SrVSeO6 [P-31c] was studied in r2SCAN meta-GGA, where its averaged Sr self-IFC equals 93 N/m, its averaged V self-IFC equals 408 N/m, its averaged Se self-IFC equals 587 N/m and its averaged O self-IFC equals 227 N/m.
monoclinic PbSeO4 [P21/c] was studied in r2SCAN meta-GGA, where its averaged Pb self-IFC equals 72 N/m, its averaged Se self-IFC equals 904 N/m and its averaged O self-IFC equals 241 N/m.
YRh2B2C [I4/mmm] was studied in r2SCAN meta-GGA, where its averaged Y self-IFC equals 81 N/m, its averaged Rh self-IFC equals 247 N/m, its averaged B self-IFC equals 224 N/m and its averaged C self-IFC equals 331 N/m.
Within r2SCAN meta-GGA, La7GdO12 [I212121] is found to have an averaged La self-IFC of 200 N/m, an averaged Gd self-IFC of 210 N/m and an averaged O self-IFC of 115 N/m.
rhombohedral Ba6Re2ON6 [R-3] was studied in r2SCAN meta-GGA, where its averaged Ba self-IFC equals 70 N/m, its averaged Re self-IFC equals 511 N/m, its averaged O self-IFC equals 56 N/m and its averaged N self-IFC equals 180 N/m.
Within r2SCAN meta-GGA, Nb3AsP6O24 [R3] is found to have an averaged Nb self-IFC of 559 N/m, an averaged As self-IFC of 180 N/m, an averaged P self-IFC of 971 N/m and an averaged O self-IFC of 345 N/m.
orthorhombic NiFeO(PO4) [Pnma] was studied in r2SCAN+U, where its averaged Ni self-IFC equals 194 N/m, its averaged Fe self-IFC equals 273 N/m, its averaged P self-IFC equals 997 N/m and its averaged O self-IFC equals 324 N/m.
tetragonal BaMn2V2O8 [I41/acd] was studied in r2SCAN+U, where its averaged Ba self-IFC equals 83 N/m, its averaged Mn self-IFC equals 137 N/m, its averaged V self-IFC equals 768 N/m and its averaged O self-IFC equals 218 N/m.
Within r2SCAN meta-GGA, cubic GaCr5Se8 [F-43m] is found to have an averaged Ga self-IFC of 122 N/m, an averaged Cr self-IFC of 148 N/m and an averaged Se self-IFC of 128 N/m.
Sr3Bi2Te2S4 [R-3m] was studied in r2SCAN+rVV10, where its averaged Sr self-IFC equals 84 N/m, its averaged Bi self-IFC equals 88 N/m, its averaged Te self-IFC equals 85 N/m and its averaged S self-IFC equals 72 N/m.
orthorhombic ordered Ba0.5Sr1.5Sn [Pmc21] was studied in r2SCAN meta-GGA, where its averaged Ba self-IFC equals 41 N/m, its averaged Sr self-IFC equals 50 N/m and its averaged Sn self-IFC equals 56 N/m.
cubic LaNiSb [F-43m] was studied in r2SCAN meta-GGA, where its averaged La self-IFC equals 136 N/m, its averaged Ni self-IFC equals 35 N/m and its averaged Sb self-IFC equals 111 N/m.
Within r2SCAN meta-GGA, Cu2MgSiSe2S2 [C2] is found to have an averaged Cu self-IFC of 63 N/m, an averaged Mg self-IFC of 94 N/m, an averaged Si self-IFC of 254 N/m, an averaged Se self-IFC of 149 N/m and an averaged S self-IFC of 165 N/m.
Within r2SCAN meta-GGA, tetragonal EuMnSbF [P4/nmm] is found to have an averaged Eu self-IFC of 79 N/m, an averaged Mn self-IFC of 92 N/m, an averaged Sb self-IFC of 115 N/m and an averaged F self-IFC of 59 N/m.
Within r2SCAN meta-GGA, rhombohedral ordered Cd0.8Zn0.2S [R3m] is found to have an averaged Cd self-IFC of 100 N/m, an averaged Zn self-IFC of 79 N/m and an averaged S self-IFC of 129 N/m.
tetragonal CuCrSbO6 [P42nm] was studied in r2SCAN+U, where its averaged Cu self-IFC equals 272 N/m, its averaged Cr self-IFC equals 356 N/m, its averaged Sb self-IFC equals 494 N/m and its averaged O self-IFC equals 231 N/m.
Within r2SCAN meta-GGA, tetragonal Fe3Co [P4/mmm] is found to have an averaged Fe self-IFC of 194 N/m and an averaged Co self-IFC of 191 N/m.
monoclinic FeTh2S5 [C2/c] was studied in r2SCAN meta-GGA, where its averaged Fe self-IFC equals 62 N/m, its averaged Th self-IFC equals 154 N/m and its averaged S self-IFC equals 109 N/m.
Within r2SCAN meta-GGA, trigonal ordered Ge0.125Si0.875O2 [P3121] is found to have an averaged Ge self-IFC of 662 N/m, an averaged Si self-IFC of 777 N/m and an averaged O self-IFC of 404 N/m.
BaYSe2F [P4/mmm] was studied in r2SCAN+rVV10, where its averaged Ba self-IFC equals 36 N/m, its averaged Y self-IFC equals 192 N/m, its averaged Se self-IFC equals 85 N/m and its averaged F self-IFC equals 94 N/m.
Within r2SCAN meta-GGA, AgCu2VSe4 [P-42m] is found to have an averaged Ag self-IFC of 66 N/m, an averaged Cu self-IFC of 97 N/m, an averaged V self-IFC of 274 N/m and an averaged Se self-IFC of 148 N/m.
Within r2SCAN meta-GGA, hexagonal CuF3 [P6322] is found to have an averaged Cu self-IFC of 364 N/m and an averaged F self-IFC of 140 N/m.
orthorhombic NiMnO2(OH) [Cmc21] was studied in r2SCAN+U, where its averaged Ni self-IFC equals 221 N/m, its averaged Mn self-IFC equals 329 N/m, its averaged O self-IFC equals 263 N/m and its averaged H self-IFC equals 208 N/m.
Within r2SCAN meta-GGA, Ba5Bi2O10 [Cc] is found to have an averaged Ba self-IFC of 93 N/m, an averaged Bi self-IFC of 480 N/m and an averaged O self-IFC of 129 N/m.
Within r2SCAN+U, Bi12NiO20 [C2] is found to have an averaged Bi self-IFC of 206 N/m, an averaged Ni self-IFC of 303 N/m and an averaged O self-IFC of 139 N/m.
Na2CaP4O12 [P4/nbm] was studied in r2SCAN meta-GGA, where its averaged Na self-IFC equals 61 N/m, its averaged Ca self-IFC equals 109 N/m, its averaged P self-IFC equals 1027 N/m and its averaged O self-IFC equals 384 N/m.
alpha-NaFeO2 [R-3m] was studied in r2SCAN+U, where its averaged Na self-IFC equals 78 N/m, its averaged Fe self-IFC equals 233 N/m and its averaged O self-IFC equals 172 N/m.
monoclinic SrB2S4 [P21/c] was studied in r2SCAN meta-GGA, where its averaged Sr self-IFC equals 60 N/m, its averaged B self-IFC equals 248 N/m and its averaged S self-IFC equals 193 N/m.
Within r2SCAN+U, rhombohedral Y3MoO6 [R-3] is found to have an averaged Y self-IFC of 251 N/m, an averaged Mo self-IFC of 354 N/m and an averaged O self-IFC of 174 N/m.
Within r2SCAN meta-GGA, monoclinic NaClO4·H2O [C2/c] is found to have an averaged Na self-IFC of 54 N/m, an averaged H self-IFC of 288 N/m, an averaged Cl self-IFC of 1346 N/m and an averaged O self-IFC of 399 N/m.
Y2Pt2O7 [Fd-3m] was studied in r2SCAN meta-GGA, where its averaged Y self-IFC equals 212 N/m, its averaged Pt self-IFC equals 656 N/m and its averaged O self-IFC equals 242 N/m.
monoclinic Mn2VO5 [C2/c] was studied in r2SCAN+U, where its averaged Mn self-IFC equals 203 N/m, its averaged V self-IFC equals 764 N/m and its averaged O self-IFC equals 216 N/m.